DFT results

Within GGA-PBEsol, the (010) surface plane of Ca2GaSi [Amm2, no. 38] (6.6-Å-thick slab) is found to have a WF of 3.44 eV.

The (001) surface of Rh2WO6 [P42/mnm] (18.0 Å film) was studied in rev-vdW-DF2, where its WF equals 4.66 eV.